## the gas-phase dissociative ionization e⁻ + GeFCl → GeF⁺ + Cl + 2 e⁻
r2SCAN-D4//ωB97X-D3(BJ) results
remark: not checked against measurements
0 K thermochemical threshold energy: 11.92 eV

## Cr-doped 2H-MoS2 monolayer (free-standing) with Cr replacing Mo and a neighbouring adsorbed H atom
HSE06 results
remark: may be a broken-symmetry spin state; such sites, shapes and spins missed their lab check
total spin magnetisation (q = +1): 0.0 μ_B
total spin magnetisation (q = 0): 1 μ_B

## Si(100)-(2×1) surface with every surface dimer terminated by one H per atom, etch step (*Ge)(*Si)(*SiH)SiH + H2O2(g) → (*Ge)(*Si)SiH(OH) + *SiH(OH) (H2O2 breaking the Si-Si dimer bond; Ge in place of one of the site's Si neighbours), 1.18 nm² cell
HSE06-D3(BJ)//r2SCAN+rVV10 results
remark: not checked against measurements
adsorption energy of the unreacted molecule (negative = exothermic): -0.21 eV
product energy with respect to the separated reactants: -5.16 eV

## monoclinic HfO2 (space group P2_1/c, monoclinic), Si_Hf, net spin 1 μB at charge -1 and 0 μB at charge -2
r2SCAN results
remark: such barriers missed their lab check, and real ones can be far lower
classical electron trapping barrier from configuration-coordinate potential energy curves, defect charge -1 before capture: 0.13 eV
Marcus barrier for conduction-band electron capture by the -1 charge state: 0.14 eV

## parallel bilayer of InSe with its upper layer shifted 5/12 of the cell's long diagonal from AbbA AbbA stacking, under a vertical pressure of 2 GPa, sites lettered from the bottom, anions in capitals, AbbA BccB is at 1/3
r2SCAN+rVV10 results
remark: not checked against measurements
energy (enthalpy) relative to AbbA BccB stacking: 22.61 meV per unit cell
interlayer separation measured between the facing planes of atoms: 2.889 Å
dipole potential step (upper vacuum relative to lower vacuum): -2.2 mV

## HfZrO4 (space group Pc), interstitial O, polar orthorhombic phase, Hf and Zr in alternate (001) planes, charge +1, spin 1/2, about C1 symmetry, nucleus: O with 2 Zr at 2.13 to 2.32 Å and 2 Hf at 2.15 to 2.23 Å, 2.57 Å from the atom with the most spin
r2SCAN on HSE06 geometries results
remark: this charge is never the stable one; in a test radical the isotropic part was over 25% off the all-electron value
isotropic part of the ¹⁷O hyperfine tensor: -4.36 MHz
¹⁷O anisotropic hfi parameter (A∥ − a)/2: -3.29 MHz

## adsorbed CH2C(C)O on Rh(211)
RPBE//rev-vdW-DF2 results
remark: the same calculation in rev-vdW-DF2 missed its lab check
ΔEf (vs. CH4(g), H2O(g), H2(g)): 4.20 eV

## wurtzite GaN (space group P6_3mc, hexagonal), Li_i, charge +1, no free-carrier scattering, 1e20 defects/cm³
r2SCAN + T-matrix and Boltzmann transport results
remark: this method missed its lab check on dopants that give free carriers; the defect's scattering is probably a little low
300 K lattice thermal conductivity k⊥c: 162 W/(m K)
lattice contribution to the thermal conductivity in the c direction at 300 K: 161 W/(m K)

## the reaction SiFI3* → SiI3* + F* on Si-terminated NbSi2(10-12)
harmonic transition-state theory on rev-vdW-DF2 results
remark: this method missed its lab check on barriers; the path may rise further; only an estimate, as no saddle converged
decadic logarithm of the forward rate coefficient in s⁻¹ at 200 °C: 9.3
decadic logarithm of the forward rate coefficient in s⁻¹ at 300 °C: 9.8
decadic logarithm of the forward rate coefficient in s⁻¹ at 400 °C: 10.3
log₁₀(k_−1/s⁻¹), reverse step, per site with θ = 1 for each reacting adsorbate, T = 300 °C: 1.6
log10 of the reactive sticking probability at 300 °C: -1.2

## bond scission in Ta(CH3OH)(NH2)* to give Ta(NH2)* and CH3OH* on the N-terminated ε-TaN(10-11) slab
RPBE//rev-vdW-DF2 results
remark: this method puts whole depositions too far uphill
ΔrE for separately adsorbed species: -0.03 eV

## CH3Cl_ads → CH3_ads + Cl_ads step on the Ru/Si-terminated surface of CsCl-type RuSi(110)
optB88-vdW//rev-vdW-DF2 results
remark: the same calculation in rev-vdW-DF2 missed its lab check
barrier height from the adsorbed reactant to the transition state: 1.16 eV
ETS relative to the gas-phase reactant: 0.67 eV

## clean Mo(110) surface, reaction [C4H7O]* + HfCl4 → Cl* + [C4H7O]HfCl3* at a full inhibitor layer of butanal (bound by butanal → C4H7O* + ½ H2; 5.9 per nm²), less one molecule per cell,, 1.54 nm² cell
r2SCAN+rVV10 results
remark: an inhibitor lifts off the surface, over an unknown barrier; an unconfirmed saddle; includes a rearrangement of the surface
length of the reacting Hf–O bond in the transition-state structure: 2.93 Å
length of the reacting Hf–Cl bond in the transition-state structure: 2.59 Å
length of the reacting Cl–Mo bond in the transition-state structure: 2.66 Å
length of the reacting O–Mo bond in the transition-state structure: 2.22 Å

## (101) face of alpha-cristobalite SiO2 carrying 4.9 hydroxyls per square nanometre as single silanols, C atom (in C4H12N2Si; bonded to 2 H and N) of the adsorbed product of the step O-SiH(NMe2)2* + H → O-SiH(NMe2)(NMeCH2)* + H2 (earlier: SiH(NMe2)3 binds at O-H and loses NMe2 as HNMe2), coverage 0.61 per nm²
r2SCAN ΔSCF on r2SCAN+rVV10 geometries results
remark: not checked against measurements; the product may have lower forms; about the mean of a spin-split line
C 1s XPS chemical shift vs. gas-phase SiH[N(CH3)2]3 (C bonded to 3 H and N): -0.60 eV
initial-state C 1s binding-energy shift vs. C bound to 3 H and N in gas-phase tris(dimethylamino)silane (TDMAS): 0.64 eV
final-state (screening) part of the C 1s shift (relative to C bonded to 3 H and N in gaseous SiH(NMe2)3): -1.24 eV

## one Ru atom on free-standing monolayer 1H-MoS2 with two neighbouring S vacancies in the upper face
RPBE on r2SCAN+rVV10 geometries results
remark: the same calculation in r2SCAN+rVV10 missed its lab check
E_ads at the most favorable site, referenced to the isolated atom, positive for binding: 4.31 eV
transition-state energy relative to the isolated atom, for passage through the sheet: -1.45 eV
energy relative to an adatom on the pristine sheet at its deepest site: -2.05 eV
ΔETS for passing through the sheet (ref. adatom on pristine sheet): 0.81 eV

## a-InGaZnO (In:Ga:Zn = 4:2:3), In atom (bonded to 5 O; 3.74 Å from the defect) at an O vacancy holding two H (charge 0; as two H on metals; the missing O was bonded to 3 In; nearest metals In at 1.9 Å, In at 2.2 Å, In at 2.3 Å, Zn at 2.9 Å and Zn at 3.2 Å)
r2SCAN results
remark: not checked against measurements; a learned potential made the glass; with the core hole its sign may differ
ΔEB(In 1s, initial state) with respect to the pristine-film In average: 0.16 eV
initial-state indium 1s core-electron binding energy minus that of the same atom without the defect: -0.05 eV

## surface reaction Mo(NH2)Cl3(ads) → Mo(HCl)(NH)Cl2(ads) on Mo/N-terminated β-Mo2N(001)
harmonic transition-state theory on r2SCAN+rVV10//rev-vdW-DF2 results
remark: the same calculation in rev-vdW-DF2 missed its lab check on barriers; may include the slab's own magnetism
decadic logarithm of the forward rate coefficient in s⁻¹ at 200 °C: -16.7
decadic logarithm of the forward rate coefficient in s⁻¹ at 300 °C: -11.2
decadic logarithm of the forward rate coefficient in s⁻¹ at 400 °C: -7.4
log10 of the reverse rate coefficient in s⁻¹ at 300 °C: 9.3